compound & case & theory & remark & result \\
\hline
reaction Ru(dmbd)(CO)3* → Ru(CO)3* + dmbd* on Ru(0001) precovered with 7.5 O per nm² & 1.59 nm² cell, dmbd: 2,3-dimethylbutadiene & harmonic transition-state theory on r2SCAN+rVV10//rev-vdW-DF2 & the same calculation in rev-vdW-DF2 missed its lab check on clean surfaces' barriers; a lower path may have been missed; only an estimate, as no saddle converged; may be too fast, as any rise to the separated fragments isn't counted & log10 of the reaction probability per collision from the gas (300 °C, if the layer doesn't block it) 0.0 \\
reaction Mo(CH2CHCH2)Cp(CO)2* → Mo(CH2CHCH)Cp(CO)2* + H* on Mo(110) precovered with 1.1 (Cp) per nm² & 1.75 nm² cell & harmonic transition-state theory on optB88-vdW//rev-vdW-DF2 & the same calculation in rev-vdW-DF2 missed its lab check on clean surfaces' barriers; may be too fast, as any rise to the separated fragments isn't counted & log10 of the reaction probability per collision from the gas (300 °C, if the layer doesn't block it) 0.0 \\
reaction Rh(acac)(cod)* → Rh(cyclo[CH2CH2CHCHCH2CHCHCH])(acac)* + H* on Rh(111) precovered with 10.2 H per nm² & 1.57 nm² cell, acac: acetylacetonate, cod: 1,5-cyclooctadiene & harmonic transition-state theory on rev-vdW-DF2 & this method missed its lab check on clean surfaces' barriers; any barrier to entering the layer is left out; may be too fast, as any rise to the separated fragments isn't counted & log10 of the reaction probability per collision from the gas (300 °C, if the layer doesn't block it) 0.0 \\
the reaction Al(CH3)2Cl* → Al(CH3)2* + Cl* on Al-terminated θ-CuAl2(001) precovered with 21.9 Cu per nm² & 1.46 nm² cell & harmonic transition-state theory on rev-vdW-DF2 & this method missed its lab check on clean surfaces' barriers; the layer has a lower arrangement that the search missed; the barrier may be too high, as the path starts above the reactants' lowest state; the surface itself rearranges; counts from the reactant's rearranged layer; the top may be too high, as its layer is in a higher form than the reactant's; the layer is metastable & log10 of the reaction probability per collision from the gas (300 °C) 0.0 \\